With PBEsol on r2SCAN+rVV10 geometries, we obtain for a free-standing (1̄11) slab of monoclinic (P21/c) ZrO₂ with 6 cation layers (bare, 1 Nb_Zr + 1 N_O per 44 Å² cell, dopants in the second cation layer) (remark: the same calculation in r2SCAN+rVV10 missed its lab check) an E_seg relative to the middle of the film (negative means favorable) of -0.154 eV per Nb.